Calculated properties

crystal  symmetry  case  functional  remark  result
Ce:Hf0.5Zr0.5O2 in the antipolar Pbca phase, 37.5 cation% Ce  -  stress-free, Ce12Hf10Zr10O64 SQS supercell, one configuration  r2SCAN+rVV10  -  shortest edge of the pseudocubic cell 5.213 Å; middle edge of the pseudocubic cell 5.223 Å; longest edge of the pseudocubic cell 5.333 Å
V_Si in free-standing monolayer WSi2N4  -  -  r2SCAN+rVV10  an unsure charge correction; such values missed their lab check  transition level above valence band (-1/-2) 0.85 eV; transition level below conduction band (-1/-2) 1.40 eV; transition level relative to the vacuum level (-1/-2) -4.37 eV
reaction Ta(N(CH3)2)* → Ta(CH3NCH2)* + H* on Al-terminated Al3Ta(110)  -  -  r2SCAN+rVV10//rev-vdW-DF2  the same calculation in rev-vdW-DF2 missed its lab check; the barrier may be too low, as DFT didn't follow the whole path  activation barrier from the adsorbed reactant 0.52 eV
beta-Si3N4  P63/m  Ge on N's site, on the N site with 3 Si neighbours at a mean 1.74 Å, net spin 1 μB at charge 0 and 0 μB at charge -1, in a metastable form at charge 0  DD-r2SCAN  one charge is never the lowest (negative U); it has rearranged away from the named sites  mass-weighted displacement ΔQ between the charge states (0/-1) 6.55 amu^½ Å; largest displacement of an atom between the charge states (0/-1) 0.72 Å
HCl adsorbed on Mo(110), with half a layer of O in threefold hollows (2×1)  -  coverage 0.89 per nm², intact  r2SCAN+rVV10  at best metastable, as a reacted form is lower in r2SCAN+rVV10  shortest bond from adsorbate Cl to surface Mo 2.98 Å; shortest hydrogen bond (Cl-H···O, from the adsorbate's H to the acceptor) 1.95 Å; largest change in Cl-H bond length on adsorption 0.029 Å
V + In system (two neutral atoms in free space)  -  state: lowest found, energy reference: free atoms  scalar-relativistic Hartree-Fock  not checked against measurements  interaction energy (2 Å apart) 3.965 eV; interaction energy (2.2 Å apart) 1.911 eV; interaction energy (2.4 Å apart) 0.857 eV
the reaction SiI* → I* + Si* on Si-terminated tetragonal WSi2(112)  -  -  rev-vdW-DF2  not checked against measurements  reaction energy (each species adsorbed separately) -0.53 eV
hydrogen-terminated silicon (111) with one Si-H bond per top-layer atom  -  etch step (*Si)GeHF2 + HCl(g) → *SiH + GeHClF2(g) (HCl breaking the last Ge-Si back bond), A_cell = 1.15 nm²  HSE06-D3(BJ)//r2SCAN+rVV10 with a ωB97M-V cluster correction  r2SCAN+rVV10 missed its lab check on barriers  activation barrier (from the adsorbed state) 2.01 eV; transition-state energy (relative to the separated reactants) 1.74 eV; reverse barrier (from the adsorbed products) 2.09 eV
wurtzite zinc(II) oxide  P6_3mc  oxygen–zinc divacancy (VO–VZn), charge +2, spin 1, about Cs symmetry, nucleus: Zn with 4 O at 1.94 to 2.01 Å, 2.01 Å from the atom with the most spin, mean of 2 alike, the lower in isotropic coupling's size of 2 such  PBEsol on HSE06 geometries  -  quadrupole coupling eQVzz/h of ⁶⁷Zn 11.1 MHz; net spin on the atom (in its Voronoi cell) 0.018 electrons
Ru(0001) with a (2×2) overlayer of 0.25 ML O in hcp hollow sites  -  aniline adsorbed, cell footprint 1.01 nm², gas pressure set to 10 Pa  transition-state theory on optB88-vdW//r2SCAN+rVV10  not checked against measurements  log10 of the equilibrium fractional coverage by the intact molecule, ignoring reactions (250 °C) 0.0
tetragonal (P42/nmc) ZrO2 with La on 6.25% of the cation sites, Ti on 3.12% of the cation sites and compensating vacancies on 1.56% of the O sites  -  stress-free, one quasi-random Zr29La2TiO63 cell  r2SCAN+rVV10  -  mean Bader charge of La 2.15 e; mean Bader charge of Zr 2.69 e; mean Bader charge of Ti 2.31 e; mean Bader charge of O -1.34 e
orthorhombic Pca2_1 ZrO2:Y (6.25% of cation sites) with compensating vacancies on 1.56% and additional uncompensated vacancies on 1.56% of the O sites  -  zero stress, single Zr30Y2O62 SQS cell, homogeneous polarization switching with polar and spacer layers interchanged  r2SCAN+rVV10  not checked against measurements  switching barrier 30.5 meV per formula unit; energy of the reversed state relative to the start, with the dopants left in place 7.4 meV per formula unit; spontaneous polarization (half the charge switched along c) 51.6 μC/cm²